{"formula": "Ti", "sg": "P6/mmm", "xc": "MEAM (force field)", "energy relative to hcp [meV/atom]": 143.6}
{"formula": "scandium", "sg": "R-3m, No. 166", "xc": "MACE-MPA-0 (machine-learned potential)", "energy relative to hcp [meV/atom]": 19.66}